Computed values

monolayer of MoS2, then modified (added F: 1.4 per nm²), recoil ejection of SF2 from the surface, kick along the outward normal to the group SF2 as a whole, which has 3 S-Mo bonds to the surface and whose S lies 1.35 Å below the highest atom, 1.40 nm² cell at 0 K, one trajectory after a recoil of 2.554 eV
functional: r2SCAN molecular dynamics
remark: may be off, as the trajectory didn't conserve energy well
force on SF2 at 24.39 fs (positive back toward the surface): 3.96 eV/Å
force on SF2 at 83.23 fs (positive back toward the surface): -0.47 eV/Å
force on SF2 at 151.88 fs (positive back toward the surface): -0.29 eV/Å
force on SF2 at 204.19 fs (positive back toward the surface): -0.05 eV/Å